Calculated properties

wurtzite AlN (space group P63mc), C on Al's site, charge +2, spin 1/2, about Cs symmetry, nucleus: Al with 4 N at 1.89 to 1.90 Å, 4.61 Å from the atom with the most spin, mean of 2 alike by HSE (remark: the isotropic part lacks core polarization) => isotropic component of the aluminum-27 hyperfine interaction 4.51 MHz, axial hyperfine coupling constant b of ²⁷Al with A∥ = a + 2b 1.16 MHz
α-aluminum(III) oxide (space group R-3c, #167), chromium on the aluminum site (Cr(Al)), charge 0, spin 3/2, about C3 symmetry, nucleus: Al with 6 O at 1.85 to 1.99 Å, 2.64 Å from the atom with the most spin by r2SCAN on HSE06 geometries (remark: the isotropic part lacks core polarization) => isotropic component of the aluminum-27 hyperfine interaction 0.54 MHz, axial hyperfine coupling constant b of ²⁷Al with A∥ = a + 2b 0.94 MHz